DFT results

We ran r2SCAN+rVV10 on a surface Cu atom (bonded to 9 Cu, and to 2 Si of the adsorbate; 0.1 Å above the adsorbate-free surface's top heavy atom; one of 2 alike) beside intact adsorbed Si3H8 on bare Cu(111) (coverage 1.14 per nm²) (remark: partly dissociated, with a bond stretched by over 18%) and found that its shortest Cu–Cu bond is 2.50 Å, its maximum Cu–Cu bond length is 2.66 Å, its d_min(Cu_surf–Si_ads) is 2.30 Å and its distance from Cu to its farthest bonded Si neighbour in the adsorbate is 2.36 Å.